Calculated properties

| formula | system | theory | remark | adsorption energy (negative if bound) [eV] |
|---|---|---|---|---|
| Hf(NEt2)4 adsorbed on Si(100)-(2×1), with one Cl on each dimer atom | non-dissociative adsorption, θ = 0.42 nm⁻² | RPBE-D3//r²SCAN+rVV10 | not checked against measurements; the gap nearly closes, so it's sensitive to the cell and method | -0.63 |